Compound & Space group & System & Functional & Remark & Result & expt. \\
\hline
Na$_3$PSe$_4$ & P$\bar{4}$2$_1$c, No. 114 & - & DFT-PBEsol & - & calculated bandgap 0.97 eV & - \\
C & - & Si substituting for C in a sheet, 1 in 32 & PBE+D3(BJ) & doubtful: it includes the strain energy of another functional's geometry & substitutional energy 3.94 eV & - \\
Ir$_2$TaZrSi$_2$ & Pmn2$_1$, No. 31 & (100) face, t$_{film}$ = 3.9 Å & DFT-PBE & - & E$_{vac}$ − E$_F$ 4.11 eV & - \\
NaLiNb2Br12 & Pc & - & PBE+D3(BJ) & - & hole effective mass (harmonic mean over directions) 1.911 m₀; arithmetic mean of the Voigt and Reuss shear moduli 7.43 GPa; aggregate Young's modulus Y (VRH) 18.65 GPa; Poisson's ratio ν$_H$ in the Hill approximation 0.256 & - \\
alpha-quartz SiO$_2$ & P3$_1$21, No. 152 & (0001) face, t$_{film}$ = 7.3 Å & DFT (LDA) & - & E$_{vac}$ − E$_{CBM}$ 5.19 eV & SiO2 (phase not stated): electron affinity 0.9 eV \\
B$_2$TaNbO$_8$ & I$\bar{4}$m2, No. 119 & - & DFT-PBE & - & calculated width of the largest electronic gap close to E$_F$ 2.910 eV; calculated HOMO-LUMO energy gap ΔE$_{HL}$ 2.910 eV & - \\
Ge$_2$SSe & Pmc2$_1$, No. 26 & - & PET-OMat-S (machine-learned potential) & doubtful: it includes the strain energy of another functional's geometry & E$_f$ -0.23 eV/atom & - \\
Ge$_7$Si$_3$ & Cm, No. 8 & V$_\text{Ge}^{×}$ defect (site 3 of 7), in the germanium-rich limit, using a cell of 30 atoms & DFT-PBE & doubtful & formation energy E$_f$ 3.09 eV & - \\
Hf$_2$GeSiO$_8$ & I$\bar{4}$m2, No. 119 & - & DFT-PBEsol & - & calculated width of the largest electronic gap close to E$_F$ 4.821 eV; calculated HOMO-LUMO energy gap ΔE$_{HL}$ 4.821 eV & - \\
HfSiO$_4$ & F$\bar{4}$3m, No. 216 & (110) face, t$_{film}$ = 8.7 Å & vdW-DF-cx & doubtful: it includes the strain energy of another functional's geometry & γ$_{surf}$ 1.65 J/m2 & - \\
ZnCdSi$_2$Bi$_4$ & I$\bar{4}$, No. 82 & - & PBE+D3(BJ) & doubtful: it includes the strain energy of another functional's geometry & E$_f$ 0.29 eV/atom & - \\
AlGa$_2$P$_3$ & I$\bar{4}$m2, No. 119 & Ga$_\text{Al}^{×}$ defect, 30-atom supercell, referenced to the pure elements & DFT-PBEsol & - & formation energy E$_f$ 0.33 eV & - \\